We ran LDA on rutile TiO2 with 1 Be for Ti and 2 interstitial H in 8 formula units (lowest arrangement found, stress-free, space group P1, the ideal rutile cell's axes a ≤ b) (remark: the same calculation in r2SCAN+rVV10 missed its lab check; the rutile cell is partly reconstructed; the cell is polar, so this may be a frozen ferroelectric's response; undoped rutile TiO2 comes out much too soft) and found that its frequency of the soft mode polarized along a is 188 cm-1, its soft-mode frequency along the b axis is 92 cm-1, its soft-mode frequency ωs in the c direction is 165 cm-1, its soft-mode fraction of the ionic dielectric constant along a is 0.20, its soft-mode share of the b-axis lattice permittivity is 0.16 and its relative weight of the soft mode in the phonon part of the permittivity (E ∥ c) is 0.18.

We ran ωB97X-D3(BJ) on gaseous Cu(NH3)⁺ (singlet, cation of: amminecopper) and found that its zero-point vibrational energy is 1.058 eV, its lowest harmonic frequency is 444 cm-1 and its highest harmonic frequency is 3569 cm-1.

We ran RPBE//r²SCAN+rVV10 on the reaction Al(Me2amd)2* + F* → AlF(Me2amd)2(g) (Me2amd = N,N'-dimethylacetamidinate) at the added Al atom (originally bonded to 5 F) on defective α-AlF3(01-12) surface with one AlF3 added as an ad-unit (1.92 nm² cell) (remark: not checked against measurements; a state may be metastable) and found that its etch product desorption energy is 0.98 eV.

We ran HSE06 on r²SCAN geometries on an O atom (bonded to 2 In, 1 Ga and 1 Zn; to 1 In, 1 Ga and 1 Zn without the defect; 3.24 Å from the defect) at interstitial H (charge -1; as a hydroxyl; nearest metals Ga at 2.4 Å, In at 2.6 Å, In at 2.7 Å, In at 3.2 Å and In at 3.2 Å) in amorphous In-Ga-Zn oxide (In:Ga:Zn = 2:2:1) (remark: such values missed their lab check; a learned potential made the glass; metals trap two of the electrons, and in HSE06 such forms are almost never as stable as charge +1; includes a lasting rearrangement of the glass) and found that its ¹⁷O C_Q is 2.90 MHz.